First-principles data

| formula | space group | case | theory | volume [Å³/atom] |
|---|---|---|---|---|
| InAl₄P₄Sb | No. 160 | +1.5% uniaxial strain along [11-20] | LDA | 22.6 |